CuHg₂AlS₄ (space group I4̄, #82) by PBEsol => bulk modulus B_0 73 GPa
ZrCu₅P (space group P4/mmm, #123), on the lattice of ZrIr5P by r2SCAN => DOS within ~0.2 eV of E_F 0.669 states/eV per atom